RPBE//r²SCAN+rVV10 run on OH-covered wurtzite ZnO(0001) with 5.6 bridging OH groups per nm², reaction O-SnI3* + H2O → O-SnI2(OH)* + HI (co-reactant's ligand exchange; following O-H* + SnI4 → O-SnI3* + HI; the grafted Sn is bonded to two O of the surface; one surface proton has also moved), A = 1.08 nm² per surface cell (remark: r2SCAN+rVV10 missed its lab check on barriers; other bonds change too; the barrier may be largely the molecule's release from another site; the polar slab has an unscreened field; the saddle may be that of another motion) finished: Ea (relative to the adsorbed state) = 2.64 eV, energy of the transition state above the separated reactants = 1.98 eV, reverse reaction barrier relative to the adsorbed product state = 0.73 eV
r²SCAN ΔSCF on r²SCAN+rVV10 geometries run on β-Si3N4(0001) with 6.0 NH2 and 6.0 NH per nm², C atom (in a molecule with no bond to the surface; bonded to N and 2 C; C-N 1.37 Å, C-C 1.40 to 1.41 Å) of intact adsorbed benzotriazole, coverage 0.67 per nm² (remark: not checked against measurements) finished: core-level C 1s binding-energy shift (relative to C bonded to N and 2 C in gaseous benzotriazole, 1.38, 1.40 and 1.41 Å from its heavy neighbours) = -1.57 eV, initial-state part of the C 1s shift (relative to C bonded to N and 2 C in gaseous benzotriazole, 1.38, 1.40 and 1.41 Å from its heavy neighbours) = -0.70 eV, final-state (screening) part of the C 1s shift (relative to C bonded to N and 2 C in gaseous benzotriazole, 1.38, 1.40 and 1.41 Å from its heavy neighbours) = -0.87 eV